DFT results

HSE06+D3(BJ) run on TaS2H [R3m], neutral H interstitial, 28-atom cell, from the pure elements (remark: doubtful: it includes the strain energy of another functional's geometry) finished: formation energy = 2.1 eV
DFT (r2SCAN) run on (100) orthorhombic ZrNiSi surface [Imm2], 9.8 Å film finished: mean distance to the nearest neighbour = 2.427 Å, distance between the film's outermost nuclei = 8.029 Å, shortest distance between two atoms = 2.257 Å
DFT (PBEsol) run on orthorhombic WMo₂Ru₅ [Fmm2], neutral tungsten on the ruthenium site (WRu) (site 1 of 3), 32-atom cell, from the pure elements finished: formation energy = 0.9 eV
DFT (PBEsol) run on (101̄1) rhombohedral Pt₇Ag₆ surface [R3̄m], 9.0 Å film finished: work function = 4.7 eV
optB88-vdW run on Hf5Ge3 [P63/mcm], Au substituting for Hf (15-fold site), 1 in 20 (remark: doubtful: it includes the strain energy of another functional's geometry) finished: substitution energy = 1.1 eV
DFT (r2SCAN) run on orthorhombic Sn₃GeO₈ [C222], neutral oxygen vacancy (VO) (site 2 of 3), 36-atom cell, from the pure elements finished: formation energy = 4.1 eV
r²SCAN+rVV10 run on CrSeI [Pmmn] finished: volume = 27 Å³ per atom
DFT (r2SCAN) run on tetragonal U₂Rh₂In [P4/mbm], platinum dopant on a rhodium site (PtRh), 25% Pt finished: density of states within about 0.4 eV of the Fermi level = 1.242 states/eV per atom, spin polarisation near the Fermi level = 49.93 %, net spin moment of the cell = 8.972 μB, largest spin moment on one atom = 2.197 μB